ordered Sc0.125Al0.875N (Cm), Ir-for-Al substitution, atomically ordered alloy, substitution at the 2a Wyckoff site, 4 neighbouring N atoms, average site–N distance 1.91 Å by r²SCAN with HSE06 band edges (remark: a charge may not be stable) → lower end of the stable charge-state range -4 e
monoclinic zirconium(IV) oxide (P21/c), Cr-for-Zr substitution, charge +1, spin 1/2, about C1 symmetry, nucleus: O with 1 Cr at 2.03 Å and 3 Zr at 2.18 to 2.55 Å, 2.03 Å from the atom with the most spin by r²SCAN on HSE06 geometries → CQ(¹⁷O) -3.44 MHz, Voronoi spin population of the atom 0.001 electrons
amorphous In-Ga-O with In:Ga = 2:1, O atom (bonded to 3 In and 1 Ga; 3.89 Å from the defect) at an O vacancy (charge 0; the missing O was bonded to 2 In and 1 Ga; nearest metals In at 1.7 Å, Ga at 1.9 Å, In at 2.4 Å, In at 3.4 Å and In at 3.4 Å) by HSE06 on r²SCAN geometries (remark: such values missed their lab check; a learned potential made the glass; it may ionize in a larger cell) → ¹⁷O C_Q -3.49 MHz
orthorhombic antipolar ZrO2 (space group No. 61, Pbca) containing magnesium on 6.25% of its cation sites and charge-balancing oxygen vacancies on 3.12% of its O sites, film constrained in plane to the (111) net of the polar phase, biaxially strained by 0%, own lowest-energy orientation, alloy modeled by one Zr30Mg2O62 SQS by PBEsol (remark: not checked against measurements) → shortest lattice parameter of the pseudocubic cell 5.041 Å, median of the three pseudocubic lattice parameters 5.106 Å, longest pseudocubic lattice parameter 5.226 Å
α-aluminum(III) oxide, pair made of a Ca-for-Al substitution and a Ge-for-Al substitution, charge +2, spin 1, about C1 symmetry, nucleus: Al with 6 O at 1.80 to 2.19 Å, 2.19 Å from the atom with the most spin by PBEsol on HSE06 geometries (remark: the isotropic part lacks core polarization) → isotropic hyperfine parameter a for ²⁷Al -6.85 MHz, ²⁷Al anisotropic hyperfine constant b (A∥ = a + 2b) 0.08 MHz
a regular Si-O bond near the interface of amorphous SiO2 on β-Ga2O3(-201), 1.7 Å into the amorphous SiO2 from interface 1, total charge 0, reaction: Si-O + HF → Si-F + H-O by HSE06 (remark: one path at one site in one model; the bonds that change differ from those named; an end point may not be fully relaxed; the reactants have a lower arrangement; not checked against measurements) → initial-state energy relative to the isolated neutral site and gas-phase HF 0.11 eV
cation–anion codoped Pca2₁ ZrO2 (Al on 3.12% of cation sites, H on 1.56% of anion sites), stress-free, one Zr31AlO63H SQS, most favourable unconstrained ferroelectric reversal path identified in a cell of 32 f.u. by r2SCAN (remark: not checked against measurements) → activation barrier for ferroelectric switching 31.4 meV per formula unit
rutile germanium(IV) oxide (P42/mnm), W-for-Ge substitution, charge +1, spin 1/2, about D2h symmetry, nucleus: Ge with 6 O at 1.85 to 1.92 Å, 2.95 Å from the atom with the most spin, mean of 2 alike by HSE06 → Voronoi spin population of the atom 0.021 electrons, PAW-sphere s spin population of the atom 0.018 electrons, net p-electron spin within the atom's projector augmented-wave sphere 0.009 electrons, integrated d spin density inside the atomic PAW sphere 0.001 electrons
clean anatase TiO2(101), surface Ti atom (bonded to 5 O, and to Cl of the adsorbate; 0.8 Å below the adsorbate-free surface's top heavy atom; one of 2 alike) beside intact adsorbed SiH2Cl2, adsorbed at an areal density of 0.86/nm² by HSE06 ΔSCF on r²SCAN+rVV10 geometries (remark: its lab check passed, but had no case like this; its calibration, in a metal, may not carry over; at best metastable, as a reacted form is lower; less sure for a transition metal in a compound) → Ti 2p3/2 binding energy (referenced to the vacuum level of the adsorbate-free surface, calibrated to one measured line) 463.53 eV
Ru_6 cluster on the clean m-WO3(001) surface, putative global minimum, unreacted with the surface by r²SCAN+rVV10 (remark: this method missed its lab check; an atom lies within the surface) → energy cost of splitting off one atom as an isolated adatom 1.41 eV
monolayer of MoS2, then modified (S replaced by F: 2.9 per nm²), recoil ejection of MoF from the surface, kick along the outward normal to the group MoF as a whole with ligands that it shared with its neighbours, which has 3 Mo-S, 2 Mo-F and 1 F-Mo bonds to the surface and whose Mo lies 1.51 Å below the highest atom, 1.40 nm² cell at 0 K, one trajectory after a recoil of 11.29 eV, the departing fragment being the kicked atoms with any ligands that hung on them, less any that have broken away by r²SCAN molecular dynamics → normal kinetic energy of the departing fragment at 13.73 fs 7.83 eV, normal kinetic energy of the departing fragment at 28.15 fs 4.97 eV, normal kinetic energy of the departing fragment at 46.95 fs 4.10 eV, normal kinetic energy of the departing fragment at 65.55 fs 3.60 eV, normal kinetic energy of the departing fragment at 88.39 fs 3.19 eV, normal kinetic energy of the departing fragment at 108.01 fs 3.03 eV
Bi adatom on Mg(0001) by transition-state theory on RPBE with r²SCAN+rVV10's prefactor (remark: the same calculation in r2SCAN+rVV10 missed its lab check on barriers) → adatom hop rate per path along the easy diffusion direction at 25 °C 5.4e+10 s⁻¹